Computed values

B20 manganese monosilicide (space group P213), +2.25% biaxial strain parallel to (001), zero out-of-plane strain by LDA -> calculated band gap 0.0 eV [measured: unstrained MnSi (P213): band gap = 0 eV (a metal, no gap)]
ZrNb2W3 (space group P4/mmm) by r2SCAN -> calculated band gap 0.0 eV
magnesium aluminate spinel (space group Fd-3m), -2.4% biaxial strain parallel to (111), zero out-of-plane strain by HSE06 -> calculated band gap 7.6 eV
Ba2RuTaO6 (space group Fm-3m) by rev-vdW-DF2 -> calculated band gap 0.0 eV
CaCu2GaSi (space group I4mm), on the lattice of CaRh2GaSi by HSE06 -> calculated band gap 0.0 eV
ScSnIO6 (space group P312), +2.4% biaxial strain parallel to (0001), zero out-of-plane strain by HISS -> calculated band gap 2.9 eV
BC8 silicon, under uniaxial strain of +3% in the [001] direction, other dimensions fixed by SG4 -> calculated band gap 0.0 eV [measured: unstrained Si (BC8, Ia-3): band gap = 0.03 eV (direct)]
La3Y3InGa2Ge3 (space group C2), +1.5% (001) biaxial strain by HISS -> calculated band gap 0.0 eV
WTaRh6 (space group P-6m2) by HSE06 -> calculated band gap 0.0 eV
Ta2MoIr (space group Fm-3m), at the lattice parameters of Ta2NbIr by HSE06 -> calculated band gap 0.0 eV
Rb2HfIBr5 (space group I4mm), under +1.5% shear between [110] and [001] by HSE06 -> calculated band gap 3.8 eV
cubic calcium fluoride by r2SCAN -> calculated band gap 8.0 eV [measured: band gap = 12.1 eV (bulk)]